First-principles data

Task: estimate the PBEsol result for the (100) surface of TiNi4Cu3 in I4/mmm (3.6 Å film).
Answer: surface formation energy 2.25 J/m2

Task: estimate the r2SCAN result for the WCrB (100) surface in No. 71 (d_slab = 4.6 Å).
Answer: surface formation energy 4.21 J/m2

Q: What does PET-OMat-S (machine-learned potential) give for Mg2Rh3In in No. 65 (remark: without LO-TO splitting)?
A: The ω_max(Γ) is 293 cm-1.

Task: estimate the r2SCAN+rVV10 result for the (001) surface of CrPd4 in I4/m (3.9 Å film) (remark: not the ground state; doubtful: it includes the strain energy of another functional's geometry).
Answer: surface formation energy 2.03 J/m2

Task: estimate the r2SCAN result for Ta2MoGa2 in No. 127.
Answer: lattice parameter along the a axis 6.727 Å, unit cell dimension c 3.532 Å, ρ_calc 12.41 g/cm^3, ⟨d_NN⟩ 2.535 Å and shortest interatomic distance 2.433 Å

Q: What does r2SCAN give for CdSnPAs in No. 24?
A: The electron band mass is 0.03 m_0.

Q: What does optB88-vdW give for Ti2GaC in R3m (remark: doubtful: it includes the strain energy of another functional's geometry)?
A: The ΔH_f is -0.81 eV/atom.

Q: What does r2SCAN+D3(BJ)-ATM give for the U3Si (101) surface in No. 140 (d_slab = 9.7 Å)?
A: The density of states within about 0.2 eV of the Fermi energy is 2.230 states/eV per atom.

Task: estimate the PBEsol result for the (110) surface of YScRuAg in P4mm (4.7 Å film).
Answer: density of states within about 0.2 eV of the Fermi energy 0.687 states/eV per atom

Task: estimate the PBEsol result for the neutral point defect H_i in PdAl6Ge2 in No. 157 (27-atom host supercell).
Answer: maximum atomic displacement in the host lattice 0.674 Å

Task: estimate the HSEsol result for the point defect Sb_P (site 2 of 5) in a sheet of AsP5 (substituted fraction x = 1/25) (remark: doubtful).
Answer: valence band maximum below the vacuum level 5.29 eV

Task: estimate the r2SCAN result for Rh2CoSn in I4/mmm.
Answer: density of states within about 0.2 eV of the Fermi energy 0.585 states/eV per atom, average Fermi velocity 4.474 10⁵ m/s, electron spin polarization in an energy window around E_F -28.52 % and maximum local spin moment 1.927 μ_B

Task: estimate the r2SCAN result for the Cu3Au-type MnPd3 (111) surface (d_slab = 8.9 Å) (remark: doubtful: it includes the strain energy of another functional's geometry).
Answer: surface formation energy 1.47 J/m2

Q: What does revTPSS give for the point defect Zn_C (2-fold site) in alpha-Mg2C3 (substituted fraction x = 1/24) (remark: doubtful: the moment doesn't fit the electron count, so bands are partly filled on this k-mesh)?
A: The M_tot per cell is 1.845 μ_B and the maximum local spin moment is 0.182 μ_B.

Q: What does r2SCAN+D3(BJ) give for the point defect I_Se (site 1 of 4) in TaMoS2Se2 in No. 156 (substituted fraction x = 1/12)?
A: The energy of substitution is 1.29 eV.

Q: What does r2SCAN+rVV10 give for the neutral point defect N_i in Zr3Co2Zn in No. 123 (pure-element reservoirs, 24-atom supercell)?
A: The ΔE_f is -3.19 eV.